First-principles data

Formula & Space group & Method & VB1–VB2 splitting [eV] \\
\hline
C$_{15}$H$_{18}$O$_3$S & P2$_1$, No. 4 & r2SCAN+rVV10 & 0.00 \\
Cs$_6$SF$_4$ & Cmcm, No. 63 & r2SCAN+rVV10 & 0.00 \\
SrLa$_2$H$_8$ & Immm, No. 71 & r2SCAN & 1.07 \\
imiterite Ag$_2$HgS$_2$ & - & r2SCAN & 0.01 \\
Bi$_4$SnSe$_7$ & P-3m1, No. 164 & r2SCAN+rVV10 & 0.12 \\
LiAlI4 & I-4 & r2SCAN+rVV10 & 0.04 \\
C$_{12}$H$_8$Cl$_2$N$_2$ & P2$_1$/c, No. 14 & r2SCAN+rVV10 & 0.00 \\
Zr$_2$Pt$_2$GaSb & I-42d, No. 122 & r2SCAN & 0.00 \\
Li$_2$AcReN$_4$ & Pmn2$_1$, No. 31 & r2SCAN & 0.00 \\
C8H8K2O8Zn & C2/c & r2SCAN+rVV10 & 0.00 \\
PtIn10S10 & Pbam & r2SCAN+rVV10 & 0.00 \\
CaYAuSe$_3$ & Cmcm, No. 63 & r2SCAN & 0.00 \\
Cs$_2$TlTiOF$_5$ & I4mm, No. 107 & r2SCAN & 0.75 \\
MgPtTeO6 & P-31c & r2SCAN & 0.00 \\
magnesium pyrovanadate & C2/m, No. 12 & r2SCAN & 0.11 \\
Sr$_5$Nb$_4$O$_{15}$ & P-3c1, No. 165 & r2SCAN & 0.00 \\
C$_{12}$H$_5$Cl$_5$ & P-1, No. 2 & r2SCAN+rVV10 & 0.03 \\
C$_{20}$H$_{15}$N$_3$O$_2$ & P-1, No. 2 & r2SCAN+rVV10 & 0.20 \\
RbAuH$_3$ & I4/mmm, No. 139 & r2SCAN & 0.96 \\
yttrium sulfide & C2/m, No. 12 & r2SCAN+rVV10 & 0.03 \\
ZnPtO$_3$ & R-3, No. 148 & r2SCAN & 0.13 \\
BaYZn3GaO7 & P63mc & r2SCAN & 0.00 \\
RbNa$_3$Ag$_2$Sb$_2$ & Pm, No. 6 & r2SCAN+rVV10 & 0.07 \\
Sb3O4F & P21/c & r2SCAN & 0.00 \\